We ran a mean-field microkinetic model on r²SCAN+rVV10//rev-vdW-DF2 (worse than guessing on published processes) on the IrH(PF$_3$)$_4$/O$_2$ thermal ALD process for Ir on Ir(111) (doses: 10 Pa for 2 s then 100 Pa for 10 s, with 5 s purges) (remark: this model missed its lab check; self-limited growth) and found that its net GPC (Ir, 100 °C) is 3.3 atoms/nm², its net GPC (Ir, 200 °C) is 3.7 atoms/nm², its net GPC (Ir, 300 °C) is 3.2 atoms/nm² and its net GPC (Ir, 400 °C) is 2.6 atoms/nm².